According to OFR2, the point defect Cd_Al (14-fold site) in PtNi2Al3 in P4/mmm (1/12 substitution) has a N(E) within ~0.4 eV of EF of 0.421 states/eV per atom.
According to rev-vdW-DF2, a neutral Pt-on-Sn antisite (site 2 of 3) in Ca2RhPt3Sn4 in P-4m2 (30-atom cell) has a N(E) within ~0.4 eV of EF of 0.514 states/eV per atom.
According to HSE03, the neutral point defect Ni_Ti (next to 4 Co, 2 Ni and 5 Si) in Ti2CoNiSi2 in Pmc21 (24-atom host supercell) (remark: doubtful: the average over energy may be far from the value at the Fermi level itself, and can even change the other way) has a N(E) within ~0.4 eV of EF of 0.531 states/eV per atom.
At the LDA level, AcHO2 in P21/m shows a me* of 0.38 m₀.
According to SOGGA, UFeSi(010) surface in Pnma (3.8 Å thick) has a work function of 4.25 eV.
According to r²SCAN, a sheet of GeSeTe in P21/m (1 layer) has a conduction band minimum below the vacuum level of 4.41 eV.
According to r²SCAN, the (100) surface of HfV2P in Cmcm (8.3 Å film) has a N(E) within ~0.2 eV of EF of 0.736 states/eV per atom.
At the SOGGA11 level, NiAs-type TiSe shows a N(E) within ~0.4 eV of EF of 0.738 states/eV per atom.
At the PBEsol level, Te substituting for Ni in Ni2SiO4 in Fd-3m (1 in 8) (remark: doubtful: the moment doesn't fit the electron count, so bands are partly filled on this k-mesh) shows a computed highest occupied to lowest unoccupied eigenvalue gap of 0.000 eV.
At the r²SCAN-L level, Pt2PTe3 in P-3m1 shows a N(E) within ~0.4 eV of EF of 0.344 states/eV per atom.
At the GFN1-xTB (tight binding) level, the point defect Ge_Ti in corundum-type Ti2O3 in R-3c (1/16 substitution) shows a N(E) within ~0.4 eV of EF of 1.458 states/eV per atom.
According to HSEsol, IrGaGe2(110) surface in Cmcm (10.7 Å thick) has a computed electronic band gap of 0.00 eV.
At the PBEsol level, a (101)-cut slab of CaY4Pt5 (~10 Å thick ({510} of the parent cubic lattice)) shows a N(E) within ~0.2 eV of EF of 0.559 states/eV per atom.
According to r²SCAN, Cd2HgTe3(100) surface in Pmn21 (6.9 Å thick) has a conduction band minimum below the vacuum level of 3.79 eV.
According to r²SCAN, the neutral point defect N_Ga in Zr10Ga6N in P-31m (34-atom cell, μi = μi(pure element)) has an E_form of -0.09 eV.
At the r²SCAN+D3(BJ) level, the point defect Bi_Pt (site 1 of 2) in VPt3S8 in P-3m1 (1/9 substitution) shows a substitution energy E_sub of 1.59 eV.
According to PBEsol, the point defect Ge_Ga in Ta4ZnGaC2 in P-6m2 (1/4 substitution) has a N(E) within ~0.4 eV of EF of 0.375 states/eV per atom.
At the r²SCAN+rVV10 level, the point defect Ga_Zn in BaZnSe2 in P42/m (1/8 substitution) shows a total spin moment ms of the cell of 1 Bohr magnetons and a largest local magnetic moment (spin contribution) of 0.221 Bohr magnetons.
According to PBEsol, MgZrPt2 in Cmcm has a mean atomic volume of 17.6 A^3/atom.
At the HSE06 level, the (001) surface of PbCdOCl2 in P21/c (8.9 Å film) shows a computed electronic band gap of 3.66 eV.
According to SCAN+rVV10, the point defect As_P (3-fold site) in Ba3Cu4P4 in P-3m1 (1/12 substitution) (remark: doubtful: it includes the strain energy of another functional's geometry) has a substitution energy E_sub of 0.09 eV.
According to HSE12s, V4W5 in C2/m has a computed electronic band gap of 0.00 eV.
At the HSEsol level, the (100) surface of Ca2Pb in Pnma (14.7 Å film) shows a conduction band minimum below the vacuum level of 2.34 eV.
According to r²SCAN, the point defect N_C in TiV2C2 in Immm (7.14% N-doped) has a N(E) within ~0.4 eV of EF of 0.410 states/eV per atom.